| Compound | System | Theory | Remark | Result |
|---|---|---|---|---|
| clean (100)-oriented TiN surface | surface Ti atom (bonded to 5 N, and to O and Mo of the adsorbate; 0.1 Å above the adsorbate-free surface's top heavy atom) beside the adsorbed product of the step MoO2Cl2 → MoO2Cl* + Cl*, coverage 0.86 per nm² | r²SCAN ΔSCF on r²SCAN+rVV10 geometries | its lab check passed, but had no case like this; the product may have lower forms | Ti 2p3/2 binding energy shift relative to the substrate peak 0.12 eV; initial-state contribution to the substrate-referenced titanium 2p3/2 binding-energy shift -0.15 eV; Ti 2p3/2 final-state shift vs. the substrate line 0.27 eV |
| pristine (001) facet of C54-type TiSi2 | surface Ti atom (bonded to 7 Si, and to Cl and Al of the adsorbate; 0.1 Å above the adsorbate-free surface's top heavy atom) beside reacted AlCl3 (inserted into a surface bond), coverage 0.64 per nm² | RPBE ΔSCF on r²SCAN+rVV10 geometries | its lab check passed, but had no case like this; the thin slab distorts; the surface is metastable, as it has a lower form; other products may be lower | Ti 2p3/2 binding energy shift relative to the substrate peak 0.57 eV |